DFT results

HfTeH2 (#160) by r2SCAN → Debye characteristic temperature from elastic data 361.2 K
SnHfGe2O8 (#8) by HSE03 → Debye characteristic temperature from elastic data 476.6 K
GaInSe3 (#9) by PBEsol → Debye characteristic temperature from elastic data 193.6 K
GaAu3Ca2 (#25) by PBEsol → Debye characteristic temperature from elastic data 186.1 K
Ir2VMo (#123) by PBEsol → Debye characteristic temperature from elastic data 436.9 K
AgTiZr (#107) by HSE06 → Debye characteristic temperature from elastic data 334.7 K
AgCuGa2S2Te2 (C2) by SevenNet-l3i5 (machine-learned potential) → Debye characteristic temperature from elastic data 206.2 K
SnAuRuTi (#119) by PBEsol → Debye characteristic temperature from elastic data 257.0 K
ZnNa2GeSeS3 (#8) by PBEsol → Debye characteristic temperature from elastic data 244.9 K
Mg4SSe2Te (#25) by WC → Debye characteristic temperature from elastic data 231.1 K
magnesium ditelluride (#58) by PBEsol → Debye characteristic temperature from elastic data 185.5 K
TaPd (P4/mmm) by HSE06 → Debye characteristic temperature from elastic data 299.0 K